When ScO(CO2)(OH) in C2/m is calculated with DFT-r2SCAN, the magnetization M is 0.00 μB per atom. When rhombohedral AgS₂Sc in R3̄m is calculated with DFT-HSE06, the magnetization M is 0.00 μB per atom. We ran DFT-r2SCAN on hexagonal MgRh in P6̄m2 and found that its magnetization M is 0.00 μB per atom. We ran r2SCAN+rVV10 on trigonal Ag₂BaRb₄Sr in P3m1 and found that its magnetization M is 0.00 μB per atom. We ran DFT-r2SCAN on hexagonal B₂Co₃PTi₃ in P6̄2m and found that its magnetization M is 0.00 μB per atom. When triclinic Ba₂S₃Se in P1 is calculated with r2SCAN+rVV10, the magnetization M is 0.00 μB per atom. We ran DFT-r2SCAN on orthorhombic Cu₂NaO₃ in Cmmm and found that its magnetization M is 0.00 μB per atom. When MgSc2Te2I4 in C2/m is calculated with r2SCAN+rVV10, the magnetization M is 0.00 μB per atom. We ran DFT-HSE06 on cubic cadmium orthosilicate in Fd3̄m and found that its magnetization M is 0.00 μB per atom. We ran DFT-r2SCAN on orthorhombic COs₂SiTb in Cmcm (remark: 4f moments left out) and found that its magnetization M is 0.00 μB per atom. When Mo2FeB2 in P4/mbm is calculated with DFT-r2SCAN, the magnetization M is 0.00 μB per atom. We ran DFT-r2SCAN on rock-salt scandium monosulphide in Fm3̄m and found that its magnetization M is 0.00 μB per atom. When Zr5Si3N in P63/mcm is calculated with DFT-r2SCAN, the magnetization M is 0.00 μB per atom. When cubic F₃KO₉Ta₄ in P2₁3 is calculated with DFT-PBEsol, the magnetization M is 0.00 μB per atom. We ran DFT-r2SCAN on Sr2NdTaO6 in P21/c (remark: 4f moments left out) and found that its magnetization M is 0.00 μB per atom. We ran vdW-DF3-opt2 on trigonal CNb₂Se₂ in P3̄m1 and found that its magnetization M is 0.00 μB per atom.